First-principles data

formula	space group	system	method	remark	specific surface energy [J m-2]	experiment
wurtzite InN	P6₃mc	(112̄0) surface plane, thickness t = 5.3 Å	PET-OMat-S (machine-learned potential)	-	1.30	-
MgCd₃Te₄	R3m	(112̄0) surface plane, thickness t = 6.9 Å	DFT (LDA)	doubtful: it includes the strain energy of another functional's geometry	0.44	-
thortveitite-type Mg2As2O7	C2/m	(110) surface, 10.2 Å film	r²SCAN+rVV10	doubtful: it includes the strain energy of another functional's geometry	0.75	-
Zr₂NC	R3̄m	(112̄0) surface plane, thickness t = 9.8 Å	PW91	-	3.08	-
Al₂S₃	R3̄c	(0001) surface plane, thickness t = 10.9 Å	WC	doubtful: it includes the strain energy of another functional's geometry	0.25	-
TaNb2N3	P-6m2	(11-20) surface, 5.9 Å film	DFT-r2SCAN	-	3.21	-
IrCuAl₄	I422	(100) surface plane, thickness t = 9.1 Å	MACE-MPA-0 (machine-learned potential)	-	1.55	-
Ni₂Cu₅	C2/m	(100) surface plane, thickness t = 4.1 Å	DFT-PBE	doubtful: it includes the strain energy of another functional's geometry	2.15	-
D019 Mg₃Sn	-	(0001) surface plane, thickness t = 13.0 Å	DFT-PBE	doubtful: it includes the strain energy of another functional's geometry	0.54	-
orthorhombic AgAlO₂	-	(010) surface plane, thickness t = 10.3 Å	SevenNet-l3i5+D3(BJ) (machine-learned potential)	-	1.61	-
In₄GaAs₅	Imm2	(100) surface plane, thickness t = 8.6 Å	SevenNet-0 (machine-learned potential)	-	0.40	-
Mg₂Si	Fm3̄m	(110) surface plane, thickness t = 11.2 Å	DFT-PBE	-	0.82	-
θ-TaN	P6̄m2	(112̄0) surface plane, thickness t = 4.4 Å	DFT-PBEsol	-	3.54	-
Ga₂SeS	Pmn2₁	(100) surface plane, thickness t = 7.5 Å	revPBE+D3(BJ)	doubtful: it includes the strain energy of another functional's geometry	0.77	-
CuPt-ordered InAlP₂	-	(112̄0) surface plane, thickness t = 4.0 Å	PET-MAD-S 1.6+D3(BJ) (machine-learned potential)	-	0.79	-
monoclinic NiWO₄	-	(001) surface plane, thickness t = 7.4 Å	revPBE	doubtful: it includes the strain energy of another functional's geometry	0.88	-
Ni	Fm3̄m	(001) surface plane, thickness t = 10.4 Å	DFT-PBEsol	-	2.67	Ni (Fm-3m): mean surface energy = 2.28 J/m²
In5P3As2	I-4m2	(100) surface, 4.3 Å film	PET-OMat-S (machine-learned potential)	-	0.42	-
PbSiGe2	P3m1	(11-20) surface, 6.2 Å film	DFT-PBEsol	-	0.56	-
RuCuAl₄	R3̄m	(112̄0) surface plane, thickness t = 6.1 Å	DFT-r2SCAN	-	1.49	-
α-HGaO2	Pnma	(010) surface, 7.4 Å film	DFT-PBE	doubtful: it includes the strain energy of another functional's geometry	1.33	-
Mg3Cd	Pm-3m	(111) surface, 12.5 Å film	DFT (LDA)	-	0.64	-
CaMgTe₂	P3m1	(112̄0) surface plane, thickness t = 9.5 Å	AM05	doubtful: it includes the strain energy of another functional's geometry	0.25	-
TaNb₃N₄	Imm2	(100) surface plane, thickness t = 7.3 Å	DFT (LDA)	doubtful: it includes the strain energy of another functional's geometry	3.43	-